Simulation summary

formula & symmetry & system & theory & E$_{strain}$ [meV/atom] & applied uniaxial stress (σ > 0 for tension) [GPa] \\
\hline
K2S3 & Cmc21 & +2.4% uniaxial strain along [100], other dimensions held & DFT-PBEsol & 1.605 & 0.890 \\
B1 Ni2 Rh4 Ti2 & I4/mmm, no. 139 & -1% uniaxial strain along [110] & MACE-MPA-0 (machine-learned potential) & 1.028 & -2.529 \\